First-principles data

GeRh2Ta (space group Cmcm) by r2SCAN → Fermi-level density of states g(EF) in the presence of SOC 0.33 per eV per atom
HoPtSb (space group F-43m) by r2SCAN → minimum holmium–platinum bond distance d_min 2.84 Å, minimum platinum–antimony bond distance d_min 2.84 Å
SrBiMnSbO6 (space group Pc) by HSE06 → max abs(m) in Mn atomic spheres 4.21 μ_B
AlSe6Sn4 (space group P1) by r2SCAN+rVV10 → mh* (8° from b*) 0.25 mₑ, hole effective mass at 12° from the a axis 1.3 mₑ, hole band mass in a direction inclined at 8° to [001] 2.3 mₑ